Computed values

[SevenNet-l3i5 (machine-learned potential)] CoNiSi4 (C2/m), +1% biaxial strain in the (001) plane: E_strained − E_unstrained = 1.167 meV/atom, average in-plane stress (tensile positive) = 1.451 GPa
[LDA] hafnium tetrachloride (HfCl4) (#13), +6.75% shear strain between [010] and [001]: E_strained − E_unstrained = 4.875 meV/atom, shear component of the stress tensor = 0.955 GPa
[GGA-PBE] In3O6Sc (#146), -3% biaxial strain in the (0001) plane (remark: doubtful): E_strained − E_unstrained = 23.07 meV/atom
[GFN1-xTB (tight binding)] In3GaPAs3 (R3m), -3% uniaxial strain along [11-20]: E_strained − E_unstrained = 4.031 meV/atom, tension-positive uniaxial stress = -1.694 GPa
[MACE-MPA-0 (machine-learned potential)] Fe5MnSe6 (#164), +2.4% biaxial strain in the (0001) plane, other dimensions held: E_strained − E_unstrained = 7.817 meV/atom, average in-plane stress (tensile positive) = 2.953 GPa
[EAM (force field)] Al8Cu3Pt (#21), -2% biaxial strain in the (100) plane: E_strained − E_unstrained = 3.875 meV/atom, average in-plane stress (tensile positive) = -1.897 GPa
[PET-OMat-S (machine-learned potential)] Ba2O9SrTi3 (#123), -1.5% uniaxial strain along [100]: E_strained − E_unstrained = 2.230 meV/atom, tension-positive uniaxial stress = -3.754 GPa
[PET-OMat-S (machine-learned potential)] PbSSe2Sn2 (#164), -2.4% biaxial strain in the (11-20) plane: E_strained − E_unstrained = 8.577 meV/atom, average in-plane stress (tensile positive) = -2.144 GPa
[PET-OMAD-S (machine-learned potential)] ZrGa2-type Al2Ti, +2% uniaxial strain along [010], other dimensions held: E_strained − E_unstrained = 3.324 meV/atom, tension-positive uniaxial stress = 3.603 GPa
[r²SCAN] BaSrTi2O6 (P4/mmm), +4.5% shear strain between [110] and [001]: E_strained − E_unstrained = 8.963 meV/atom, shear component of the stress tensor = 5.318 GPa
[GGA-PBE] Na3As-type Rb3As (P63/mmc), -1% biaxial strain in the (0001) plane: E_strained − E_unstrained = 0.744 meV/atom, average in-plane stress (tensile positive) = -0.272 GPa
[LDA] In3Ga2As5 (Cm), -3% biaxial strain in the (100) plane: E_strained − E_unstrained = 18.20 meV/atom, average in-plane stress (tensile positive) = -3.911 GPa
[GGA-PBEsol] silicon carbide (SiC) (#44), -3% biaxial strain in the (001) plane: E_strained − E_unstrained = 25.08 meV/atom, average in-plane stress (tensile positive) = -12.27 GPa
[BKS (force field)] silica (SiO2) (#20), +2% biaxial strain in the (001) plane, other dimensions held: E_strained − E_unstrained = 2.909 meV/atom, average in-plane stress (tensile positive) = 1.899 GPa
[PET-OMat-S (machine-learned potential)] BC8 germanium, -2% biaxial strain in the (111) plane: E_strained − E_unstrained = 6.471 meV/atom, average in-plane stress (tensile positive) = -2.571 GPa
[MACE-MPA-0 (machine-learned potential)] As2Ni2Sr (#139), -2.4% biaxial strain in the (001) plane: E_strained − E_unstrained = 5.857 meV/atom, average in-plane stress (tensile positive) = -1.895 GPa